First-principles data

With SevenNet-0 (machine-learned potential), we obtain for Co2NiPdGeSi3 (Pm) (1 + 1 superlattice) a Hill-averaged shear modulus G_H of 47.72 GPa, a Young's modulus (Voigt–Reuss–Hill average) of 130.5 GPa and a highest zone-center phonon frequency of the computed cell of 390.1 cm⁻¹.

Calculations on ordered Mo0.5W0.5Se1.5Te0.5 (No. 156) ((1,1) superlattice) with PBE+D3(BJ) yield an average volume per atom of 21 Å³ per atom.

Calculations on Ga2AgLiO4 (No. 156) ((1,1) superlattice) with PBEsol yield a ρ_calc of 5.505 g/cm³, a nearest-neighbor distance averaged over all atoms of 1.886 Å, a lattice parameter a of 3.127 Å, a lattice parameter c of 11.34 Å, a mean interatomic distance between silver and its 4 nearest neighbouring atoms of 2.288 Å and a mean interatomic distance between lithium and its 4 nearest neighbouring atoms of 1.939 Å.

With PBE+D3(BJ), we obtain for Sn2Ge2S4Se3Te (P3m1) (4 + 4 superlattice) a ΔH_f of -0.3 eV/atom.